At the DFT-HSE06 level, beryllium telluride in P42/mnm (at 4 GPa) shows a computed minimum direct band gap of 2.769 eV. In the lab, BeTe (zinc blende, F-43m) at ambient pressure shows a smallest direct gap of 4.1 eV (300 K, optical reflection).
According to optB88-vdW, SrHgAsI in R-3m has an elastic constant C44 of 6.64 GPa and a ν_H of 0.303.
At the DFT-PBEsol level, calcium gallate in Fd-3m shows an electron effective mass m* of 0.30 mₑ.
According to r2SCAN+SOC, ZrV2Al2 in P4/mbm (on the lattice of ZrTi2Al2) has an electronic density of states near the Fermi level (within about 0.2 eV) of 0.923 states/eV per atom.
According to rVV10, zirconium ditelluride in R-3m (at 4.5 GPa) has a computed VBM–CBM gap of 0.00 eV.
At the DFT-r2SCAN level, Cd2TiO4 in C2/m (remark: without LO-TO splitting) shows a highest-frequency Γ mode without LO–TO splitting of 692 1/cm.
At the DFT-r2SCAN level, NaHSe in R3m shows a computed VBM–CBM gap of 3.18 eV.
At the DFT-PBEsol level, MgCu2GeTe4 in I-42m (+4.5% biaxial strain in the (001) plane, other dimensions held) (remark: without LO-TO splitting) shows a highest-frequency Γ mode without LO–TO splitting of 220 1/cm.